First-principles data

| Crystal | Symmetry | Case | Method | Remark | Calculated electronic band gap [eV] |
|---|---|---|---|---|---|
| Hf$_4$Ru$_3$Co | No. 47 | - | PBEsol+DMFT | - | 0.0 |
| RbMnP | No. 129 | - | HSE06 | doubtful: this method may have relaxed the cell to another structure than the given one | 0.0 |
| Ba2HfO4 | I4/mmm | - | GW (G0W0@PBE) | - | 4.7 |
| MnOs$_6$Ga | No. 187 | - | HISS | - | 0.0 |
| NiGe2 | Fm-3m | - | PBEsol | - | 0.0 |
| LiVPtZn | No. 216 | - | HSE06 | doubtful: a missing or small moment may come from starting with too little spin, or none | 0.8 |
| SrGa$_2$P$_2$ | No. 194 | - | evGW0@r2SCAN | - | 0.8 |
| L12 TiPd$_3$ | No. 221 | -1% biaxial strain in the (111) plane | HSEsol | - | 0.0 |